Calculated properties

Within MN12-SX, BeCdHgSe₃ [Cm, no. 8] is found to have a mean electron mass of 0.14 electron masses.
HT-CuCN (on the lattice of AgCN) was studied in r2SCAN+D3(BJ), where its mean electron mass equals 0.71 electron masses.
ordered Ge₁.₅Si₁.₅N₄ [R3, no. 146] (+3% uniaxial strain along [0001]) was studied in GLLB-SC, where its mean electron mass equals 0.33 electron masses.
Within r2SCAN, β-TaNO [P2₁/c, no. 14] (at 15 GPa) is found to have a mean electron mass of 0.76 electron masses.
SbGa₃Se₄Te₂ [Cm, no. 8] (+1.6% uniaxial strain along [100]) was studied in r2SCAN (remark: doubtful: the differences between the cells may be largely numerical noise or rounding), where its mean electron mass equals 0.57 electron masses.
Within r2SCAN, Cs₂CaZn₂Te₄ [C2/m, no. 12] is found to have a mean electron mass of 0.39 electron masses.
Within HISS, C6H8N10O10 [P-1] (at 6 GPa) is found to have a mean electron mass of 3.70 electron masses.
Within PBEsol, BaLi2O2 [I41/amd] is found to have a mean electron mass of 0.42 electron masses.
Ca₃Sc₃Sn₂TaO₁₄ [P321, no. 150] was studied in PBEsol, where its mean electron mass equals 0.55 electron masses.
Within LDA, Li3Hg2In3Se8 [P-4] is found to have a mean electron mass of 0.12 electron masses.
BeSb₂ [P2₁/c, no. 14] (at 5 GPa) was studied in PBEsol (remark: doubtful), where its mean electron mass equals 0.21 electron masses.
Cd2MgSe2Te [P3m1] was studied in r2SCAN, where its mean electron mass equals 0.13 electron masses.
Within r2SCAN, TlAuSe [Cmcm, no. 63] (on the lattice of KAuSe) is found to have a mean electron mass of 0.25 electron masses.
Y₂S₃ [Fddd, no. 70] (+2% biaxial strain in the (001) plane) was studied in PBEsol, where its mean electron mass equals 0.46 electron masses.
Within r2SCAN, Ge₄SO₇ [R3, no. 146] is found to have a mean electron mass of 0.27 electron masses.
Ag3AuHg2O8 [P-1] (+2% uniaxial strain along [100]) was studied in r2SCAN, where its mean electron mass equals 2.35 electron masses.